First-principles data

Compound; Space group; Case; Method; Remark; Result
NH3(ads) → NH2(ads) + H(ads) on Me-amd-precovered (2.4 nm⁻²) Ru(10-15); -; 1.69 nm² cell, Me-amd: N,N'-dimethylacetamidinate; RPBE//rev-vdW-DF2; not checked against measurements; reaction energy (each species adsorbed separately) -0.12 eV
N diffusion along the Σ5 (310)[001] symmetric tilt grain boundary in fcc Cu; -; -; DFT (PBEsol); the same calculation in r2SCAN missed its lab check; segregation energy from its most stable site in bulk Cu (negative if bound) -0.88 eV
gaseous As(NH2)3; -; name: triaminoarsine; binary-encounter-Bethe (BEB) theory on G0W0 levels//ωB97X-D3(BJ); not checked against measurements; "electron-impact ionization rate coefficient (Maxwellian electrons, kT = 2 eV) 4.8e-16 m³/s; electron-impact ionization rate coefficient (Maxwellian electrons, kT = 3 eV) 3.4e-15 m³/s; electron-impact ionization rate coefficient (Maxwellian electrons, kT = 5 eV) 1.9e-14 m³/s; electron-impact ionization rate coefficient (Maxwellian electrons, kT = 10 eV) 9.3e-14 m³/s"
AlInP2; P-4m2; point defect K(In); r²SCAN with HSE06 band edges; -; "zero phonon line (hole capture at charge -2) 1.27 eV; relaxation energy (hole capture at charge -2) 0.25 eV; mean phonon energy (hole capture at charge -2) 23 meV; lower bound on the Huang Rhys factor (hole capture at charge -2) 10.7; classical barrier to nonradiative capture (hole capture at charge -2) 1.04 eV; emission width at 300 K (hole capture at charge -2) 0.28 eV"
F on O's site in amorphous In-Zn oxide (In:Zn = 1:3); -; mean over sites, Fermi level at the conduction band minimum, against ½F2 and ½O2; HISS; "a learned potential made the glass; not checked against measurements; some sites trap no further electrons"; formation energy (charge +1) -0.92 eV
bixbyite In2O3; Ia-3; Gd on In's site, C2-symmetric In site, neutral; r2SCAN meta-GGA; -; "distance from Gd to O (the 2 nearest O) 2.22 Å; stretching force constant between Gd and O (the 2 nearest O) 6.2 eV/Å²; distance from Gd to O (the 3rd to 4th nearest O) 2.27 Å; stretching force constant between Gd and O (the 3rd to 4th nearest O) 5.2 eV/Å²; distance from Gd to O (the 5th to 6th nearest O) 2.33 Å; stretching force constant between Gd and O (the 5th to 6th nearest O) 3.5 eV/Å²"
alpha-Al2O3; R-3c; Si on Al's site next to Si on Al's site, in its lowest form at each charge; DD-r²SCAN; "the pair may not be bound; not checked against measurements"; "lowest principal value of the elastic dipole (positive if it expands the crystal) (charge +2, Fermi level at the valence band top) -14.1 eV; middle principal value of the elastic dipole (positive if it expands the crystal) (charge +2, Fermi level at the valence band top) -13.8 eV; highest principal value of the elastic dipole (positive if it expands the crystal) (charge +2, Fermi level at the valence band top) 3.9 eV"
4H-CSi; -; (Sc(Si) + F(C)) complex, most favourable atomic arrangement for each defect charge; HSE06 hybrid DFT; "a charge isn't stable at this strain; not checked against measurements"; transition level above the valence band top at -2% biaxial strain in the (001) plane (+2/+1) 1.323 eV
Si; -; point defect Pt(i), net magnetization 1 μB (q = +1), 0 μB (q = 0); HSE06 + one-dimensional multiphonon theory; "from an extrapolated curve; near or past the s-wave limit, so it only shows fast capture; such values missed their lab check badly, and real capture can be far faster"; direct multiphonon capture cross-section at 150 K (hole capture at charge 0) 3.1e-14 cm²
O_i near the SiO2/Al0.25Ga0.75N interface, both polar faces of Al0.25Ga0.75N; -; 2.4 Å into the Al0.25Ga0.75N from interface 2, the N face, (000-1), of Al0.25Ga0.75N against SiO2, bonded to 2 Al + 2 Ga at charge +2, bonded to 2 Al + 1 Ga at charge -2; r2SCAN meta-GGA; "one site in one model; includes a wider rearrangement of the stack; not converged with the cell's size; an unsure charge correction; the same calculation in HSE06 missed its lab check"; transition level above valence band of Al0.25Ga0.75N (0/-2) 1.83 eV
gas-phase dissociation LaCl2(SMe)⁺ (rearranged) → LaCl2 + SMe⁺ (rearranged); -; -; ωB97M-V//ωB97X-D3(BJ); not checked against measurements; dissociation energy at 0 K 3.35 eV
alpha-quartz O2Si; P3221; point defect Tc(Si), net magnetization 1 μB (q = +2), 2 μB (q = +1); HSE06 hybrid DFT; such values missed their lab check; "relaxation energy (charge +2, from the geometry of charge +1) 1.10 eV; Huang Rhys factor (charge +2, from the geometry of charge +1) 24; effective phonon energy (charge +2, along the +2/+1 configuration coordinate) 37 meV; relaxation energy (charge +1, from the geometry of charge +2) 1.22 eV; Huang Rhys factor (charge +1, from the geometry of charge +2) 24; effective phonon energy (charge +1, along the +2/+1 configuration coordinate) 41 meV"
luzonite AlAs4Ga3; -; point defect Mo(Al), alloy with an ordered atomic arrangement; DD-RSH-CAM; -; "highest stable charge 1 e; lowest stable charge -1 e"
a Ga dangling bond (backed by three As) near the interface of Al2O3 on In0.5Ga0.5As(110); -; 1.2 Å into the In0.5Ga0.5As from interface 1, the upper (110) face of In0.5Ga0.5As against Al2O3, total charge 0, reaction: Ga• + NH3 → Ga-NH2 + H; RPBE; "one path at one site in one model; the released atom ends up bonded, not free; not checked against measurements"; "energy of the initial state relative to the neutral dangling bond alone and NH3 in the gas 0.81 eV; energy of the transition state relative to the neutral dangling bond alone and NH3 in the gas 1.83 eV"
Y2O3 (bixbyite), (111) surface, no adsorbates; -; reaction YCl3(N2H4)* + 3 H* (on O) → Y vacancy holding 3 H + YCl3(N2H4)(g) at a top Y atom (originally bonded to 5 O), cell area 1.94 nm²; rev-vdW-DF2//r²SCAN+rVV10; "not checked against measurements; a state may be metastable"; desorption energy of the etch product 6.13 eV
SH/H-terminated Ge(100)-(2×1) (one of each per dimer, all SH on the same side of the dimer row); -; "F atom (in F5W; bonded to W; F-W 1.89 Å) of the adsorbed product of the step S-H* + WF6 → S-WF5* + HF, surface coverage 0.78 nm⁻²"; r²SCAN+rVV10; the product may have lower forms; height above the adsorbate-free surface's top heavy atom 1.2 Å
diffusion of the interstitial O along the coincidence interface of Al-terminated θ-CuAl2(001) with O-terminated α-quartz SiO2(0001); -; domain-matched at 3:5 surface unit cells, 15° twist, SiO2 carrying strains of 3.5% and -0.4%; DFT (PBEsol); "the same calculation in r2SCAN missed its lab check; an idealized interface"; "migration barrier (along [010]) 2.08 eV; migration barrier (along [-100]) 2.08 eV; migration barrier in the easiest direction minus the bulk's 0.89 eV; migration barrier in the easiest direction minus the bulk's, plus the segregation energy -0.11 eV"
aminated monoclinic HfO2(001), with 3.8 bridging NH2 and 3.8 bridging OH per nm², then modified (NH2 replaced by Cl: 0.9 per nm²); -; recoil ejection of HfCl from the surface, T = 0 K, supercell area 1.06 nm², one trajectory following a 17.14 eV outward normal recoil of the whole HfCl species, with its Hf atom 2.54 Å deeper than the topmost atom and 5 Hf–O bonds to the surface; r²SCAN molecular dynamics; may be off, as the trajectory didn't conserve energy well; "angle of its flight from the normal (as the HfClO2 comes clear) 21 degrees; kinetic energy of its lateral motion (as the HfClO2 comes clear) 0.41 eV; kinetic energy of its rotation and vibration (as the HfClO2 comes clear) 0.37 eV; kinetic energy of the slab (as the HfClO2 comes clear) 1.45 eV; largest displacement in the slab (as the HfClO2 comes clear) 1.11 Å"
AlN; -; (Zn(Al) + Ti(Al)) complex, charge -1, spin 1/2, about Cs symmetry, nucleus: Al with 4 N at 1.85 to 1.90 Å, 3.19 Å from the atom with the most spin, mean of 2 alike; DD-PBE0 on HSE06 geometries; the sign means little, as η is near 1; quadrupole coupling eQVzz/h of ²⁷Al 2.26 MHz
formation of RhCl(PF3)* and PF3* from RhCl(PF3)2* on rhodium (211) precovered with CO at an areal density of 7.3 × 10¹⁴ cm⁻²; -; A = 1.78 nm²; RPBE//rev-vdW-DF2; it may split as it lands; activation barrier from the adsorbed reactant 0.23 eV
dissociation of adsorbed SiH2Cl2 into adsorbed SiH2Cl and adsorbed Cl on the Si-terminated (111) surface of CoSi2 precovered with 9.0 Cl per nm²; -; A = 1.12 nm²; optB88-vdW//rev-vdW-DF2; "the same calculation in rev-vdW-DF2 missed its lab check on clean surfaces' barriers; the surface itself rearranges; the layer rearranges into a higher form than its reference, and a lower one may exist; the barrier may be too high, as the path starts above the reactants' lowest state; may include a further rebuilding of the surface"; reverse activation barrier from the separately adsorbed products 2.19 eV
defect complex of an oxygen vacancy and an added nitrogen atom near the a-SiO2/a-InGaZnO4 heterointerface; -; at a depth of 6.3 Å in amorphous InGaZnO4 from interface 2; TASK; "one site in one model; a metastable level in HSE06; the same calculation in HSE06 missed its lab check"; "transition level above valence band of amorphous InGaZnO4 (+1/0) 1.13 eV; transition level above valence band of amorphous InGaZnO4 (0/-1) 1.31 eV"
Si2H6 adsorbed on bare hexagonal La2O3(0001); -; coverage 0.83 per nm², intact; r²SCAN+rVV10; at best metastable, as a reacted form is lower in r2SCAN+rVV10; vacuum level shift on adsorption 0.79 eV
the gas-phase dissociative ionization e⁻ + SeH(OSiMe3) → Se(OSiMe3) + H⁺ + 2 e⁻; -; -; r²SCAN-D4//ωB97X-D3(BJ); not checked against measurements; thermochemical threshold energy at 0 K 16.51 eV
amorphous In-Ga-Zn oxide (In:Ga:Zn = 2:1:3); -; O atom (bonded to 1 In and 3 Zn at 1.85 to 2.25 Å), defect-free, quenched sample 5; HSE06 on r²SCAN geometries; "such values missed their lab check; a learned potential made the glass"; quadrupole coupling C_Q of ¹⁷O 3.54 MHz
(Sr, Hf) co-doped layered hexagonal AlN with 8.33% Sr and 8.33% Hf on the cation sites, layers held flat; -; zero external stress, random alloy modelled by one Al40Sr4Hf4N48 SQS; r²SCAN+rVV10; -; "volume per cation site 21.79 Å³; c/a ratio 1.275"
a Si dangling bond (backed by three Si) with added CH3 near the interface of HfO2 on Si(001); -; 0.6 Å into the Si from interface 1, the upper (001) face of Si against HfO2; HSE06 hybrid DFT; "one site in one model; its depth differs with its charge"; net spin moment (charge state 0) 0.00 μB
amorphous InGaZnO4 slab bearing 6.9 OH per square nanometer of surface; -; band of the torsion of OH bonded to Ga (one mode per cell) at the reacting site before the step O-HfCl3* + H2O → O-HfCl2(OH)* + HCl (earlier: HfCl4 binds at O-H and loses Cl as HCl), simulation cell of 1.2 nm²; rev-vdW-DF2; "such values missed their lab check in r2SCAN+rVV10; one small patch, and a learned potential made the glass; other bonds also changed, which the equation doesn't show"; harmonic wavenumber 555 cm-1
gas-phase protolysis SiH(N(CH3)2)3 + HI → SiI(N(CH3)2)3 + H2; -; -; transition-state theory with Eckart tunneling on PBE0-D3(BJ)//ωB97X-D3(BJ); "the same calculation in ωB97M-V missed its lab check on rates; a far lower saddle may exist"; "log10 of the rate constant in cm³ molecule⁻¹ s⁻¹ (100 °C, high-pressure limit) -27.1; log10 of the rate constant in cm³ molecule⁻¹ s⁻¹ (200 °C, high-pressure limit) -24.4; log10 of the rate constant in cm³ molecule⁻¹ s⁻¹ (300 °C, high-pressure limit) -22.5; log10 of the rate constant in cm³ molecule⁻¹ s⁻¹ (400 °C, high-pressure limit) -21.2"
bilayer of GaSe-type Ga2SSe (Se-Ga-Ga-S from the bottom) on GaSe-type Ga2SSe (S-Ga-Ga-Se from the bottom) midway between AbbA BccB and AbbA CaaC stacking; -; stacking listed bottom to top, anions in uppercase; DFT-LDA; not checked against measurements; "energy relative to AbbA BccB stacking 12.63 meV per unit cell; interlayer spacing between the facing atomic planes 3.270 Å"
the reaction Ru(CH3CH(CH2)CH3)F4* + H* → RuF4* + CH3CH(CH3)CH3* on Al/Ru-terminated RuAl(110); -; -; harmonic transition-state theory on RPBE//rev-vdW-DF2; a much lower path may exist; "log10 of the forward rate constant in s⁻¹ (200 °C, per site at unit coverages) -5.0; log10 of the forward rate constant in s⁻¹ (300 °C, per site at unit coverages) -1.9; log10 of the forward rate constant in s⁻¹ (400 °C, per site at unit coverages) 0.3; log10 of the backward rate constant in s⁻¹ (300 °C, per site at unit coverages) -5.3"
Mg solute at the Σ9 (114)[1-10] STGB in bcc W; -; W-site substitution, solute areal density 4.69 nm⁻²; LAK + Landauer transport; "the same calculation in r2SCAN missed its lab check on pure metals' clean boundaries; may not be converged"; "specific resistance added to the clean boundary's 0.19 fΩ m²; specific resistance 1.74 fΩ m²; mean electron reflection probability 57.0 %; Landauer conductance per area 0.3283 ×10¹⁵ S/m²"